Calculated properties

Calculations on As substituting for N (site 2 of 2) in orthorhombic BeSiN2 (Pna21) (1 in 32) with r2SCAN (remark: doubtful: the cell isn't fully relaxed) yield a substitution energy of 6.79 eV.